Compound, Symmetry, Case, Functional, Remark, Result
pair of neutral Ne and Ba atoms in vacuum, -, "lowest electronic state found, relative to the separated-atom limit", scalar-relativistic LDA, not checked against measurements, interaction energy (1.2 Å apart) 39.86 eV; interaction energy (1.3 Å apart) 27.52 eV; interaction energy (1.4 Å apart) 19.18 eV; interaction energy (1.5 Å apart) 13.33 eV; interaction energy (1.6 Å apart) 9.170 eV; interaction energy (1.8 Å apart) 4.174 eV
Al2Ti, Cmmm, "Ti on Al's site, the 2d Al site, with the a axis shorter than b", PBEsol + dilute-defect thermodynamics, not checked against measurements; it's magnetic in only some functionals, effective formation energy at low temperature (stoichiometric crystal) 1.31 eV
"phenol adsorbed on TiN(111), with a full layer of NH in the places of the next N", -, "coverage 1.08 per nm², intact", r2SCAN+rVV10, an idealized termination, "shortest hydrogen bond (O-H···N, from the adsorbate's H to the acceptor) 2.11 Å; largest change in O-H bond length on adsorption 0.018 Å"
clean (0001) surface of ruthenium, -, "reaction [C6H17N2Si]* + Hf(OtBu)4 → OtBu* + [C6H17N2Si]Hf(OtBu)3* (Hf(OtBu)4 = tetrakis(tert-butoxo)hafnium) at a full inhibitor layer of bis(dimethylamino)dimethylsilane (bound by SiMe2(NMe2)2 → SiC6H17N2* + ½ H2; 1.9 per nm²), at a gas pressure of 10 Pa, in a 1.57 nm² simulation cell", transition-state theory on rev-vdW-DF2//r2SCAN+rVV10, "not checked against measurements; a structure isn't fully relaxed; from a constrained structure, not a true saddle; the final products' energy is unknown; with estimated vibrations", "log10 of the net rate per site in s⁻¹, ignoring competing reactions (150 °C) -48.6; log10 of the net rate per site in s⁻¹, ignoring competing reactions (250 °C) -40.3; log10 of the net rate per site in s⁻¹, ignoring competing reactions (350 °C) -34.7"
OH-terminated amorphous SiO2 (4.1 OH/nm²), -, "reaction O-H* + O-Zr(NMe2)3* → (O)2Zr(NMe2)2* + HNMe2 (later ligand exchange; following O-H* + Zr(NMe2)4 → O-Zr(NMe2)3* + HNMe2; the grafted Zr is bonded to one O of the surface), surface supercell of 1.45 nm²", RPBE//r2SCAN+rVV10, not checked against measurements; one patch of a glass that a learned potential made, "reaction energy (to the separated products, at the best site found) -0.57 eV"
GaN, -, "Sb_Ga, charge +2, atom: Ga with 4 N at 1.92 to 2.01 Å, 3.3 Å from the defect", HSE06 ΔSCF on r2SCAN geometries, "such values missed their lab check, which had only other elements", core-level Ga 2p binding-energy shift (relative to the perfect crystal) 0.93 eV
orthorhombic IrSi, -, -, rev-vdW-DF2, not checked against measurements; has imaginary modes, harmonic free energy of formation at 200 °C -0.655 eV/atom; harmonic free energy of formation at 300 °C -0.658 eV/atom; harmonic free energy of formation at 400 °C -0.660 eV/atom
amorphous InGaZnO4 of low density (4.75 g/cm³), -, "O atom (bonded to 1 In, 1 Ga and 1 Zn at 1.83 to 2.06 Å), defect-free, quenched sample 7", LAK on r2SCAN geometries, "such values missed their lab check; a learned potential made the glass; the sign means little, as η is near 1", quadrupole coupling C_Q of ¹⁷O 4.99 MHz
second transition state in the aqueous cleavage of the Sb-O bond of Sb(OH)2-OSb(OH)2 (a cluster model of the native oxide of a III-V compound of Sb) by OH⁻, -, "3 further explicit waters, etchant at 1 mol/L, associative path; at this point: Sb-O forms and Sb-O breaks", B3LYP-D4/C-PCM, -, Sb-O distance (bond to the leaving group) 3.531 Å; magnitude of the imaginary frequency 53 cm-1
SiO2/Si(111), -, Si atom (bonded to 1 O at 1.67 Å and 3 Si at 2.32 to 2.38 Å; 5.4 Å from the defect's centre; 0.8 Å into the Si from the interface) at interstitial H (charge +1; 1.2 Å into the amorphous SiO2 from the interface) in a stack, PBEsol ΔSCF on HSE06 geometries, atoms' shifts narrowly missed their lab check; one small model of the interface; a lower structure may be missing; the frozen core made Si's shifts 12% too large in test molecules, core-level Si 2p binding-energy shift (relative to the mean line inside the Si without the defect) 1.15 eV; initial-state part of the Si 2p shift (relative to the mean line inside the Si without the defect) 0.85 eV; final-state (screening) part of the Si 2p shift (relative to the mean line inside the Si without the defect) 0.30 eV
monoclinic HfO2, "P21/c, no. 14", "(Zr_Hf + H_i) complex, total magnetic moment 1 μB for q = 0 and 0 μB for q = -1, metastable configuration at q = -1", DD-r2SCAN, one charge is never the lowest (negative U); a lower electronic state was found; the host also self-traps holes; such values missed their lab check, vertical emission energy if radiative (hole capture at charge -1) 5.26 eV
amorphous GaZnO_x (Ga/Zn = 1/5), -, "O atom (bonded to 3 Zn; to 4 Zn without the defect; 3.31 Å from the defect) at interstitial H (charge -1; as a hydroxyl; nearest metals Zn at 2.4 Å, Zn at 2.4 Å, Zn at 2.6 Å, Zn at 2.6 Å and Zn at 2.7 Å)", DFT-r2SCAN, "such values missed their lab check; a learned potential made the glass; metals trap two of the electrons, and in HSE06 such forms are almost never as stable as charge +1; includes a lasting rearrangement of the glass", quadrupole coupling C_Q of ¹⁷O 4.34 MHz; field-gradient asymmetry η 0.45
gaseous ScMe2(OH), -, name: hydroxodimethylscandium, r2SCAN-D4//ωB97X-D3(BJ), not checked against measurements, vertical ionization energy 8.26 eV; adiabatic ionization energy 7.81 eV; vertical electron affinity 0.42 eV; adiabatic electron affinity 0.64 eV; anion vertical detachment energy 0.80 eV
clean (0001) surface of cobalt, -, "reaction [C6H17N2Si]* + Ru(EtCp)2 → EtCp* + [C6H17N2Si]Ru(EtCp)* (Ru(EtCp)2 = bis(ethylcyclopentadienyl)ruthenium) at a full inhibitor layer of bis(dimethylamino)dimethylsilane (bound by SiMe2(NMe2)2 → SiC6H17N2* + ½ H2; 0.7 per nm²), at a gas pressure of 10 Pa, in a 1.47 nm² simulation cell", transition-state theory on optB88-vdW//r2SCAN+rVV10, "not checked against measurements; from a constrained structure, not a true saddle; with estimated vibrations", log10 of the rate constant of the reaction from the adsorbed state in s⁻¹ (250 °C) -5.8
[1-10] asymmetric tilt boundary Σ9 (552)/(-1-12) in fcc-Rh, -, -, DFT-PBEsol, the same calculation in r2SCAN missed its lab check, grain boundary energy 1.458 J/m²
pair of neutral Ni and Ta atoms in vacuum, -, "lowest electronic state found, relative to the separated-atom limit", scalar-relativistic Hartree-Fock, "not checked against measurements; lacks spin-orbit coupling, which matters here", interaction energy (1 Å apart) 136.4 eV; interaction energy (1.1 Å apart) 83.23 eV; interaction energy (1.2 Å apart) 51.71 eV; interaction energy (1.3 Å apart) 32.94 eV; interaction energy (1.4 Å apart) 21.71 eV; interaction energy (1.5 Å apart) 15.00 eV
the gas-phase oxidative addition W(CO)5 + HCl → WHCl(CO)5, -, -, transition-state theory with Eckart tunneling on r2SCAN-D4//ωB97X-D3(BJ), "the same calculation in ωB97M-V missed its lab check on rates; overstated, as the saddle lies below the reactants; may be far slower at low pressure", "log10 of the rate constant in cm³ molecule⁻¹ s⁻¹ (100 °C, high-pressure limit) -9.6; log10 of the rate constant in cm³ molecule⁻¹ s⁻¹ (200 °C, high-pressure limit) -10.0; log10 of the rate constant in cm³ molecule⁻¹ s⁻¹ (300 °C, high-pressure limit) -10.4; log10 of the rate constant in cm³ molecule⁻¹ s⁻¹ (400 °C, high-pressure limit) -10.7"
model 4 of a 4H-SiC slab with SiO2-covered polar surfaces, -, "O atom (bonded to 2 Si at 1.64 to 1.65 Å with an angle of 130°; 2.8 Å from the defect's centre; 0.8 Å into the amorphous SiO2 from the interface at the Si face (0001) of 4H-SiC) at a C dangling bond (backed by three C, a C on a Si site of the top layer) with added OH (charge 0; 0.2 Å into the amorphous SiO2 from the interface at the Si face (0001) of 4H-SiC) in a stack", PBEsol ΔSCF on HSE06 geometries, atoms' shifts narrowly missed their lab check; one small model of the interface, core-level O 1s binding-energy shift (relative to the mean line inside the amorphous SiO2 without the defect) -0.74 eV; initial-state part of the O 1s shift (relative to the mean line inside the amorphous SiO2 without the defect) -0.03 eV; final-state (screening) part of the O 1s shift (relative to the mean line inside the amorphous SiO2 without the defect) -0.71 eV
amorphous GaZnO_x (Ga/Zn = 2/1), -, "O atom (bonded to 1 Ga and 2 Zn at 1.84 to 2.01 Å), quenched structure 2, no defects", r2SCAN with semicore states, such values missed their lab check; a learned potential made the glass, quadrupole coupling C_Q of ¹⁷O 4.64 MHz
rutile TiO2 with 2 Ti replaced by Sc and 1 oxygen vacancy in a supercell of 8 formula units, -, "lowest-energy config. found, zero-stress cell, s.g. Imm2, ideal-rutile axes a ≤ b, monodomain, const. strain, 0 K", DFT (LDA), the same calculation in r2SCAN+rVV10 missed its lab check; undoped rutile TiO2 comes out much too soft, mean static permittivity 37.6; static permittivity along a 37.0; static permittivity along b 37.0; static permittivity along c 39.0
N dopant at the coincident-lattice interphase boundary between Ir(111) and body-centred cubic Ta(110), -, "1 solute per 0.77 nm², 6:5 surface unit cell match, twist angle 19.5°, Ta strain 0.8% and -1.3%", DFT-PBEsol, "the same calculation in r2SCAN missed its lab check; an idealized interface, with no sites tried inside the Ta; the conductor would break within itself first", Rice-Wang change in the work of separation per solute atom (negative if embrittling) (solute on the Ta fracture surface) -1.03 eV
monoclinic ZrO2, -, "(C_O + Va_O) complex, charge +1, spin 1/2, on the O site with 4 Zr at a mean 2.21 Å and the O site with 3 Zr at a mean 2.09 Å, about C1 symmetry, nucleus: Zr with 5 O at 2.05 to 2.18 Å and 1 C at 2.18 Å, 2.18 Å from the atom with the most spin", r2SCAN on HSE06 geometries, this charge is never the stable one; the isotropic part lacks core polarization; in a test radical the isotropic part was over 25% off the all-electron value, axial ⁹¹Zr hyperfine coupling b (A∥ = a + 2b) -4.70 MHz
(111) superlattice composed of the perovskites SrTiO3 and CaHfO3, -, "2 and 2 cation planes in turn, stress-free, space group R3, pseudocubic axes a ≤ b ≤ c, single domain at 0 K and fixed strain", DFT (LDA), "the same calculation in r2SCAN+rVV10 missed its lab check; the cell is polar, so this may be a frozen ferroelectric's response; omits the quantum motion that keeps real SrTiO3 non-polar", mean static permittivity 34.5; static permittivity normal to the layers 34.0; static permittivity along a 34.5; static permittivity along b 34.5; static permittivity along c 34.6
gas-phase ion-pair formation e⁻ + SiF(OMe)2 → Si(OMe)2⁺ + F⁻ + e⁻, -, -, PBE0-D3(BJ)//ωB97X-D3(BJ), not checked against measurements, thermochemical threshold energy at 0 K 9.73 eV
pristine copper (111) substrate, -, "Cl atom (in Cl3Hf; bonded to Hf; one of 3 alike) of the adsorbed product of the step HfCl4 → HfCl3* + Cl*, coverage 1.14 × 10¹⁴ cm⁻²", RPBE ΔSCF on r2SCAN+rVV10 geometries, not checked against measurements; the product may have lower forms, "core-level Cl 2p3/2 binding-energy shift (relative to Cl bonded to Hf in gaseous HfCl4, after adding the adsorbate-free surface's work function) -2.50 eV"
pair of neutral Si and Pd atoms in vacuum, -, in the lowest electronic state located, scalar-relativistic r2SCAN, -, energy of the next electron configuration found above the lowest (0.8 Å apart) 0.07 eV; energy of the next electron configuration found above the lowest (0.9 Å apart) 0.66 eV; energy of the next electron configuration found above the lowest (1 Å apart) 0.13 eV; energy of the next electron configuration found above the lowest (1.1 Å apart) 0.25 eV; energy of the next electron configuration found above the lowest (1.2 Å apart) 0.59 eV; energy of the next electron configuration found above the lowest (1.3 Å apart) 0.20 eV
"amorphous Si3N4 film surface with NH2 and NH site densities of 4.3 and 4.3 nm⁻², respectively", -, "SiH2I2 adsorbed, supercell area of 1.16 nm²", r2SCAN+rVV10, one patch of a glass that a learned potential made; the adsorbed molecule has a nearly broken bond; the slab has a lower form, "change in the cell's dipole moment on adsorption (positive if its positive end points outward) -1.10 e Å; zero-point correction to the adsorption energy 0.07 eV; harmonic entropy of adsorption (250 °C, 1 bar) -187 J/(mol K)"
clean (110) surface of tungsten, -, "reaction PC4H11O3* → PC4H10O2* + HO* at a full inhibitor layer of butylphosphonic acid (bound by BuPO3H2 → PC4H10O3* + ½ H2; 5.4 per nm²), supercell area of 1.48 nm²", rev-vdW-DF2//r2SCAN+rVV10, r2SCAN+rVV10 missed its lab check on layers' densities and losses; other bonds change too; the initial surface has a lower form; the products may lie far above their lowest places, reaction energy (to the adsorbed products) -0.10 eV
rutile TiO2 supercell (8 formula units) with 1 Si substituting for Ti, -, "(101)-oriented film, in-plane lattice fixed to that of SnO2, space group P1, axes as in undistorted rutile, single-domain state at 0 K, strain held fixed", DFT (LDA), "the same calculation in r2SCAN+rVV10 missed its lab check; the cell is polar, so this may be a frozen ferroelectric's response; undoped rutile TiO2 comes out much too soft", lowest principal static permittivity 48.6; middle principal static permittivity 68.4; highest principal static permittivity 121
zinc-blende SiGe, F-43m, "interstitial F, an ordered alloy, net spin 0 μB at charge +1 and 1 μB at charge 0", DFT-HSE06, "the same atoms are lower as another defect; one charge is never the lowest (negative U); such barriers missed their lab check, and real ones can be far lower", classical capture barrier from the configuration-coordinate curves (hole capture at charge 0) 0.26 eV
amorphous indium gallium zinc oxide (In:Ga:Zn = 1:1:2 in atomic ratio) with interstitial hydrogen, -, "+1 charge state, OH with O bonded to Zn×2 (2.08/2.11 Å) and In (2.13 Å), d(H···O) = 1.76 Å to the next O", DFT-r2SCAN, a learned potential made the glass; this method's wavenumbers just missed their lab check, harmonic O-H stretch wavenumber 3261 cm-1; O-H bond length 0.988 Å; Bader charge of H 0.62 e
Σ37 (743)[-111] symmetric tilt grain boundary in bcc Ta, -, -, DFT-r2SCAN, not checked against measurements; may depend on the cell's size, "work of separation to the crystal's plain, relaxed faces 4.92 J/m²"